Task: estimate the GGA-PBEsol result for Mo7WN8 (space group C2/m).
Answer: formation energy from the elements -0.56 eV atom⁻¹